DFT results

GaN<sub>4</sub>PZn<sub>2</sub> in I-4, +2% biaxial strain in the (001) plane by HSE06 → calculated minimum direct band gap 4.298 eV, total energy per atom referenced to zero strain 6.517 meV atom⁻¹, mean in-plane stress (negative in compression) 4.805 GPa
Br<sub>6</sub>HfV in P-31m by PET-OMat-S+D3(BJ) (machine-learned potential) → c<sub>44</sub> 3.18 GPa, ν<sub>VRH</sub> 0.277
PbSeTe<sub>4</sub>Zn<sub>4</sub> in R3m by LAK (remark: doubtful: it includes the strain energy of another functional's geometry) → E<sub>form</sub> -0.6 eV/atom
KAgAcScSe4 in P2/m by r2SCAN+SOC → E<sub>form</sub> -1.6 eV/atom